Compound & Space group & System & Theory & Remark & Result & measured \\
\hline
ordered Ba0.5Ca0.5NbO3 & P4/mmm & - & hybrid DFT (HSE06) & - & computed E_g 0.0 eV & - \\
ordered Hf0.5Zr0.5S1.75Se0.25 & P3m1 & - & HSE06+D3(BJ) & - & computed E_g 1.2 eV & - \\
YTaO4 & Cmc2_1 & - & DFT (r2SCAN) & - & cell length a 3.853 Å; b lattice parameter 15.13 Å; cell parameter along the c axis 5.414 Å; density ρ 7.025 g/cm3; mean nearest-neighbour distance 1.999 Å; min. Ta–1NN distance 1.877 Å & YTaO4 (phase not stated): density 7.5 g/cm³ (Nb-activated phosphor) \\
W3VS6Se2 & P3m1 & external pressure of 1 GPa & r²SCAN+D3(BJ) & - & magnetization M 0.1 μB per atom & - \\
Pb3MgSe4 & R-3m & +1.5% uniaxial deformation along [1-100] & DFT (r2SCAN) & - & electron effective mass 0.25 m₀ & - \\
LaPtSi2 & Cmcm & - & DFT-PBEsol & - & electronic DOS in a window of about ±0.2 eV centered on the Fermi energy 0.502 states/eV per atom; G_VRH 56.74 GPa; isotropic Young's modulus in the Voigt–Reuss–Hill (VRH) scheme 146.8 GPa; Poisson's ratio ν_H in the Hill approximation 0.294; v_L (polycrystal) 4.788 km/s; polycrystalline shear wave velocity 2.586 km/s & - \\
ordered Mg3PdAl0.5Ga0.5 & Pmm2 & -0.5% uniaxial deformation along [010] & HSE12s & - & computed E_g 0.0 eV & - \\
kyanite (Al2SiO5) & P-1 & - & M05 & - & computed minimum vertical band gap 9.276 eV & band gap 9.4 eV (kyanite, 300 K, normal-incidence specular reflectance) \\
ordered Cs0.25K0.25Na0.5HgP & I4mm & - & DFT (r2SCAN) & - & enthalpy of formation -0.1 eV/atom & - \\
SrCaLa2Ag2Te6 & Pm & - & MACE-MPA-0 (machine-learned potential) & - & enthalpy of formation -1.3 eV/atom & - \\
K2MnCl4Br2 & I4/mmm & - & WC & doubtful: it includes the strain energy of another functional's geometry & enthalpy of formation -1.5 eV/atom & - \\
AgAuBr4 & C2/m & - & HSE06+D3(BJ) & - & computed E_g 1.0 eV & - \\